Calculated properties

LaO₂ (P-1)
functional: PBEsol
E_form: -2.9 eV atom⁻¹

LaRuNiAs₂ (P4/nmm)
functional: PBEsol
elastic modulus C33: 218.7 GPa
elastic modulus C44: 81.86 GPa
Poisson's ratio (Voigt–Reuss–Hill average): 0.293
longitudinal sound velocity v_l (polycrystalline): 5.233 km s⁻¹
polycrystalline shear wave velocity: 2.830 km s⁻¹
θ_D from elastic constants: 364.6 K